Simulation summary

PtTi₄Al₅ [P4/m, No. 83] (+2.4% uniaxial strain along [001]) was studied in hybrid DFT (HSE06), where its DOS within ~0.2 eV of EF equals 0.354 states/eV per atom.
Within WC, cubic YSn₃ (remark: doubtful) is found to have a DOS within ~0.2 eV of EF of 0.488 states/eV per atom and a Fermi velocity averaged over the Fermi surface of 7.159 10⁵ m/s.
In₃GaN₃Sb [P3m1, No. 156] (+1.5% uniaxial strain along [0001], other dimensions held) was studied in hybrid DFT (HSE06), where its DOS within ~0.2 eV of EF equals 0.140 states/eV per atom.
TiNbAs [P4/nmm, No. 129] (on the lattice of TiNbSb) was studied in hybrid DFT (HSE06), where its DOS within ~0.2 eV of EF equals 0.440 states/eV per atom.
Cu₄AgAl₅ [P4/mmm, No. 123] was studied in DFT (r2SCAN), where its DOS within ~0.2 eV of EF equals 0.302 states/eV per atom.
Within WC, ThPb [P4/mmm, No. 123] is found to have a DOS within ~0.2 eV of EF of 0.766 states/eV per atom and a Fermi velocity averaged over the Fermi surface of 4.277 10⁵ m/s.
Within revTPSS, Zr₂HfPdSi₄ [Pm, No. 6] is found to have a DOS within ~0.2 eV of EF of 0.503 states/eV per atom.
Ta₃Mo₄ [R3m, No. 160] was studied in DFT-LDA, where its DOS within ~0.2 eV of EF equals 0.524 states/eV per atom.
Within hybrid DFT (HSE06), Ca3MgO [Pm-3m] is found to have a DOS within ~0.2 eV of EF of 0.391 states/eV per atom.
Within rVV10, 2H-TaS2 [P63/mmc] (+2.4% uniaxial strain along [1-100]) is found to have a DOS within ~0.2 eV of EF of 0.846 states/eV per atom, an elastic strain energy of 5.899 meV atom⁻¹ and a uniaxial stress (tension positive) of 3.840 GPa.
Within SCAN, PbCrF₆ [Fm-3m, No. 225] is found to have a DOS within ~0.2 eV of EF of 1.008 states/eV per atom, a spin polarisation near the Fermi level of 100 % and a maximum spin magnetic moment on a single atom of 1.989 Bohr magnetons.
Fe6InGe [P4/mmm] (+4.5% shear strain between [110] and [001]) was studied in DFT (PBEsol), where its DOS within ~0.2 eV of EF equals 0.556 states/eV per atom, its spin polarisation near the Fermi level equals -62.27 %, its maximum spin magnetic moment on a single atom equals 2.402 Bohr magnetons, its elastic strain energy equals 9.553 meV atom⁻¹ and its tangential stress equals 5.477 GPa.